rev-vdW-DF2 gives the reaction SiI3N(C(CH3)(NCH3))(CH3)* → Me-amd* + SiI3* on Co/Si-terminated CoSi2(110) (Me-amd: N,N'-dimethylacetamidinate) (remark: the saddle is mainly another motion than the bond's breaking; further bonds break past the saddle) a N-Si distance in the transition state (breaking bond) of 1.76 Å, a magnitude of the transition state's imaginary frequency (rigid slab) of 53 cm-1, a net Bader charge on the adsorbate in the transition state of -0.11 e and a zero-point correction to the forward barrier of 0.03 eV.